| Compound | Symmetry | Case | Method | Remark | Result |
|---|---|---|---|---|---|
| CdHg2STe2 | Imm2 | - | GGA-PBE | - | min. optical phonon freq. at Γ (imag. as negative) 20.08 1/cm |
| graphite (C) | P63/mmc | +2% biaxial strain in the (0001) plane | r2SCAN+rVV10 | doubtful | min. optical phonon freq. at Γ (imag. as negative) 39.06 1/cm |
| MoNbTiSi6 | P2 | - | PET-OMAD-S (machine-learned potential) | - | min. optical phonon freq. at Γ (imag. as negative) 146.1 1/cm |
| Mg2AsCl | P3m1 | +1.2% biaxial strain in the (0001) plane | GGA-PBEsol | - | min. optical phonon freq. at Γ (imag. as negative) 68.52 1/cm |
| InBGaAl2P5 | R3m | - | GFN1-xTB (tight binding) | - | min. optical phonon freq. at Γ (imag. as negative) 43.06 1/cm |
| 2H-Ag | - | - | GFN1-xTB (tight binding) | - | min. optical phonon freq. at Γ (imag. as negative) 65.80 1/cm |
| HfWSiPd | Pmmm | at 5 GPa | SevenNet-l3i5 (machine-learned potential) | doubtful: it relaxed to a cell whose proportions differ from the given one's by over 8% | min. optical phonon freq. at Γ (imag. as negative) 82.27 1/cm |
| Al3TiNi4 | Im-3m | - | GGA-PBEsol | - | min. optical phonon freq. at Γ (imag. as negative) 116.0 1/cm |
| Th3Cd5 | Cmcm | - | GGA-PBEsol | - | min. optical phonon freq. at Γ (imag. as negative) 16.17 1/cm |
| Ni2CoFe | F-43m | - | PET-OMat-S (machine-learned potential) | - | min. optical phonon freq. at Γ (imag. as negative) 184.8 1/cm |
| defect chalcopyrite In2ZnSe4 | - | -2% biaxial strain in the (001) plane | PET-OMAD-S (machine-learned potential) | - | min. optical phonon freq. at Γ (imag. as negative) 63.64 1/cm |
| hexagonal TaB2 | - | +3.38% shear strain between [11-20] and [1-100] | r²SCAN | - | min. optical phonon freq. at Γ (imag. as negative) 376.0 1/cm |
| VCsBr3 | P63/mmc | +1.5% biaxial strain in the (10-10) plane | SevenNet-l3i5 (machine-learned potential) | not the ground state | min. optical phonon freq. at Γ (imag. as negative) 19.52 1/cm |
| SnSiO4 | Cmmm | -3% biaxial strain in the (001) plane | r²SCAN | - | min. optical phonon freq. at Γ (imag. as negative) 127.3 1/cm; one-third of the trace of the high-frequency dielectric tensor 3.684 |
| GeSb2Se4 | I-4m2 | - | LDA | - | min. optical phonon freq. at Γ (imag. as negative) -117.9 1/cm |
| SnMgO3 | R-3 | on the lattice of MgTiO3 | GGA-PBE | - | min. optical phonon freq. at Γ (imag. as negative) 157.7 1/cm |
| AlScN2 | R-3m | +3% uniaxial strain along [11-20], other dimensions held | PET-OMat-S (machine-learned potential) | - | min. optical phonon freq. at Γ (imag. as negative) 183.2 1/cm |
| PtSe2 | - | two-dimensional structure, -1.5% biaxial strain in its plane | GGA-PBE | - | min. optical phonon freq. at Γ (imag. as negative) 173.4 1/cm |
| Hg3CdSTe3 | Pmm2 | +2.25% uniaxial strain along [100] | PET-OMAD-S (machine-learned potential) | - | min. optical phonon freq. at Γ (imag. as negative) 17.62 1/cm |
| Sn5GeSi2 | Cm | - | PET-OMat-S (machine-learned potential) | - | min. optical phonon freq. at Γ (imag. as negative) 36.80 1/cm |
| CSiO4 | F-43m | - | GGA-PBEsol | - | min. optical phonon freq. at Γ (imag. as negative) -214.4 1/cm; one-third of the trace of the high-frequency dielectric tensor 2.327; mean long-wavelength refractive index 1.526; optical birefringence (extraordinary minus ordinary) 0.000 |
| ScPS4 | I-4 | - | GGA-PBEsol | - | min. optical phonon freq. at Γ (imag. as negative) 102.0 1/cm |
| TaCo3Li2O8 | R-3m | - | GGA-PBE | - | min. optical phonon freq. at Γ (imag. as negative) 53.27 1/cm |
| MgCaGeSe3 | P-6 | - | PET-OMat-S (machine-learned potential) | - | min. optical phonon freq. at Γ (imag. as negative) -129.2 1/cm |
| MoSe2 | - | two-dimensional structure, on the lattice of MoS2 | GGA-PBEsol | - | min. optical phonon freq. at Γ (imag. as negative) 169.9 1/cm |
| In3PAs2 | Pmm2 | +1% biaxial strain in the (001) plane | r²SCAN | - | min. optical phonon freq. at Γ (imag. as negative) 43.65 1/cm |
| AlInN2 | Cm | +1.5% biaxial strain in the (001) plane | r²SCAN | - | min. optical phonon freq. at Γ (imag. as negative) 99.28 1/cm; one-third of the trace of the high-frequency dielectric tensor 5.623; mean long-wavelength refractive index 2.371 |
| HfSiC2 | P63mc | on the lattice of TiSiC2 | GGA-PBE | - | min. optical phonon freq. at Γ (imag. as negative) -44.90 1/cm |
| HgCd3STe3 | Pm | - | PET-OMAD-S (machine-learned potential) | - | min. optical phonon freq. at Γ (imag. as negative) 21.68 1/cm |
| SnFe4Ti2C | P4/mmm | at 10 GPa | SevenNet-l3i5 (machine-learned potential) | doubtful: it relaxed to a cell whose proportions differ from the given one's by over 8% | min. optical phonon freq. at Γ (imag. as negative) -287.3 1/cm |
| SiZrO4 | Cmmm | - | rigid-ion Morse (force field) | doubtful: it relaxed to a cell whose proportions differ from the given one's by over 8% | min. optical phonon freq. at Γ (imag. as negative) -265.5 1/cm |
| Sb2Se2Te | R-3m | +2% biaxial strain in the (0001) plane | PBE+D3(BJ) | - | min. optical phonon freq. at Γ (imag. as negative) 57.78 1/cm |